| crystal | case | theory | remark | result |
|---|---|---|---|---|
| amorphous SiO2 surface with an OH density of 4.1 nm⁻² | reaction Ru(acac)2(CO)2 → Ru(acac)2(CO)* + CO (Ru(acac)2(CO)2 = bis(acetylacetonato)dicarbonylruthenium) at a full inhibitor layer of acetic acid (bound by AcOH + OH* → C2H3O2* + H2O; 3.4 per nm²), less one molecule per cell,, 1.45 nm² cell | r2SCAN+rVV10 | not checked against measurements; one patch of a glass that a learned potential made; the slab has a lower form | ETS relative to the separated reactants 1.19 eV; surface reaction barrier starting from the adsorbed state 2.18 eV; transition-state energy difference between the inhibited and uninhibited surfaces (inhibited − uninhibited, each at its best site) 0.38 eV; ΔE, separated reactants → adsorbed products 0.60 eV; reaction energy to the fully separated products, referenced to the separated reactants 0.84 eV |
| amorphous Al2O3 surface with an OH density of 7.2 nm⁻² | reaction [C5HF6O2]* + Mo(CO)6 → [C5HF6O2]Mo(CO)5* + CO at a full inhibitor layer of hexafluoroacetylacetone (enol) (bound by Hhfac + OH* → C5HO2F6* + H2O; 2.7 per nm²), less one molecule per cell,, 1.11 nm² cell | r2SCAN+rVV10 | not checked against measurements; one patch of a glass that a learned potential made; the slab has a lower form | ETS relative to the separated reactants 1.11 eV; surface reaction barrier starting from the adsorbed state 1.72 eV; ΔE, separated reactants → adsorbed products 1.03 eV; reaction energy to the fully separated products, referenced to the separated reactants 1.04 eV |